Calculated properties

| formula | case | functional | remark | result |
|---|---|---|---|---|
| amorphous InGaZnO_x (In/Ga/Zn molar ratio 2/1/1) | O atom (bonded to 4 In; 3.36 Å from the defect) at interstitial H (charge -1; as a hydroxyl; nearest metals Zn at 2.4 Å, Ga at 2.9 Å, In at 2.9 Å, In at 2.9 Å and In at 3.0 Å) | LAK on r2SCAN geometries | such values missed their lab check; a learned potential made the glass; it may ionize in a larger cell; metals trap two of the electrons, and in HSE06 such forms are almost never as stable as charge +1 | quadrupole coupling C_Q of ¹⁷O 1.80 MHz |
| amorphous InGaZnO₄ with a low mass density of 5.24 g cm⁻³ | O atom (bonded to 1 In, 1 Ga and 2 Zn; 2.83 Å from the defect) at an O vacancy (charge +2; the missing O was bonded to 1 In, 2 Ga and 1 Zn; nearest metals Ga at 1.9 Å, Ga at 2.0 Å, Zn at 2.1 Å, In at 2.5 Å and Zn at 3.7 Å) | HSE06 on r2SCAN geometries | such values missed their lab check; a learned potential made the glass; includes a lasting rearrangement of the glass | quadrupole coupling C_Q of ¹⁷O -3.76 MHz |
| amorphous In-Ga-Zn oxide (In:Ga:Zn = 1:3:6) | O atom (bonded to 1 Ga and 2 Zn; 2.67 Å from the defect) at interstitial H (charge -1; as a hydroxyl; nearest metals Zn at 2.4 Å, Zn at 2.5 Å, Zn at 2.6 Å, Ga at 2.6 Å and Zn at 3.0 Å) | r2SCAN | such values missed their lab check; a learned potential made the glass; metals trap two of the electrons, and in HSE06 such forms are almost never as stable as charge +1; includes a lasting rearrangement of the glass | quadrupole coupling C_Q of ¹⁷O -4.08 MHz; field-gradient asymmetry η 0.83 |
| amorphous In-Ga-Zn oxide (In:Ga:Zn = 1:3:2) | O atom (bonded to 1 In and 2 Ga; 3.38 Å from the defect) at interstitial H (charge +1; as a hydroxyl; nearest metals Ga at 2.5 Å, Zn at 2.7 Å, In at 2.8 Å, Ga at 3.4 Å and Ga at 3.4 Å) | r2SCAN | such values missed their lab check; a learned potential made the glass | quadrupole coupling C_Q of ¹⁷O 5.69 MHz; field-gradient asymmetry η 0.43 |
| amorphous In-Ga-Zn oxide (In:Ga:Zn = 1:1:2) | O atom (bonded to 2 Ga and 1 Zn; 2.03 Å from the defect) at an O vacancy holding one H (charge -1; as H on metal; the missing O was bonded to 2 Ga and 1 Zn; nearest metals In at 1.8 Å, Zn at 2.1 Å, Ga at 2.7 Å, In at 3.0 Å and Ga at 3.1 Å) | HSE06 on r2SCAN geometries | such values missed their lab check; a learned potential made the glass; it may ionize in a larger cell; metals trap two of the electrons, and in HSE06 such forms are almost never as stable as charge +1 | quadrupole coupling C_Q of ¹⁷O 4.17 MHz |
| amorphous InGaZnO_x (In/Ga/Zn molar ratio 4/2/3) | O atom (bonded to 3 In and 1 Zn at 2.06 to 2.21 Å), non-defective cell, melt-quench realization 5 | r2SCAN with semicore states | such values missed their lab check; a learned potential made the glass | quadrupole coupling C_Q of ¹⁷O -1.97 MHz |